| Compound | System | Functional | Remark | Core-level Ru 3d5/2 binding energy (from the Fermi level, calibrated to one measured line) [eV] | Core-level Ru 3d5/2 binding-energy shift (relative to the substrate's own line) [eV] |
|---|---|---|---|---|---|
| bare Ru(0001) | surface Ru atom (bonded to 9 Ru, and to N of the adsorbate; 0.1 Å above the adsorbate-free surface's top heavy atom; one of 2 alike) beside the adsorbed product of the step Ti(NMe2)4 → Ti(NMe2)3* + NMe2*, coverage 0.99 per nm² | RPBE ΔSCF on r2SCAN+rVV10 geometries | its lab check passed, but had no case like this; the product may have lower forms | 279.76 | -0.23 |